{"formula": "PdTe2", "sg": "Pbca, no. 61", "case": "at 1 GPa", "xc": "LDA", "remark": "doubtful: it includes the strain energy of another functional's geometry", "relative enthalpy ΔH (vs. pyrite-type phase) [meV per atom]": -6.110}